ordered Mg0.5Zn0.5O [P4/mmm, #123], neutral zinc vacancy, 32-atom simulation cell, +3% equibiaxial strain parallel to (001) / PBEsol+D3 (remark: doubtful) / net spin moment of the cell: 0.424 μB / largest spin moment on one atom: 0.053 μB
In2Ga2Se3Te, selenium-site arsenic (site 3 of 3) in a sheet, 16.7% As-doped / PBEsol (remark: doubtful: the moment doesn't fit the electron count, so bands are partly filled on this k-mesh) / net spin moment of the cell: 0.769 μB / largest spin moment on one atom: 0.119 μB
Ag, iron substitutional, 12.5% Fe-doped / PBEsol / net spin moment of the cell: 3.078 μB / largest spin moment on one atom: 2.905 μB
beta-Si3N4 [P6_3/m, #176], neutral nitrogen vacancy (site 1 of 2), 28-atom simulation cell / PBE / net spin moment of the cell: 1 μB / largest spin moment on one atom: 0.272 μB